Within DFT-r2SCAN, F12Rb6Th (R-3, no. 148) is found to have a calculated band gap including spin-orbit coupling of 0.00 eV. AgAuSe2Te2 (P2/c, no. 13) was studied in DFT-HSE06, where its calculated band gap including spin-orbit coupling equals 0.00 eV. Within DFT-HSE06, AuN3Zr4 (P63/mmc, no. 194) is found to have a calculated band gap including spin-orbit coupling of 0.00 eV. As measured, Pt (phase not stated) has a band gap of 0 eV (a metal, no gap). Within DFT-r2SCAN, hcp Pt (P63/mmc) is found to have a calculated band gap including spin-orbit coupling of 0.00 eV. Within DFT-r2SCAN, Ge2Nb8PdSb4 (I-42m, no. 121) is found to have a calculated band gap including spin-orbit coupling of 0.00 eV. BaMn2CmO6 (P4/mmm, no. 123) was studied in r²SCAN+U, where its calculated band gap including spin-orbit coupling equals 0.00 eV. Within DFT-r2SCAN, Ge2Hf3Ru3Si (P-62m, no. 189) is found to have a calculated band gap including spin-orbit coupling of 0.00 eV. Within r²SCAN+U, Cs3NaPu2I9 (C2/m) is found to have a calculated band gap including spin-orbit coupling of 0.00 eV. Within DFT-r2SCAN, Cr3Na4NpS8 (R-3m, no. 166) is found to have a calculated band gap including spin-orbit coupling of 0.23 eV. Al4Ir2LaPd (R-3m, no. 166) was studied in DFT-r2SCAN, where its calculated band gap including spin-orbit coupling equals 0.00 eV. Ni8Bi8SI (P4) was studied in DFT-r2SCAN, where its calculated band gap including spin-orbit coupling equals 0.00 eV. LiTl2MnCl6 (P-3m1) was studied in r²SCAN+U+rVV10, where its calculated band gap including spin-orbit coupling equals 0.00 eV. Ta2NbSb (P42/mmc) was studied in DFT-r2SCAN, where its calculated band gap including spin-orbit coupling equals 0.00 eV. Within DFT-r2SCAN, AlAu4Ga2La (R-3m, no. 166) is found to have a calculated band gap including spin-orbit coupling of 0.00 eV. La6Ge3TeSe2 (C2/m) was studied in DFT-HSE06, where its calculated band gap including spin-orbit coupling equals 0.00 eV. Within r²SCAN+rVV10, CsCmTe2 (P63/mmc, no. 194) is found to have a calculated band gap including spin-orbit coupling of 1.43 eV.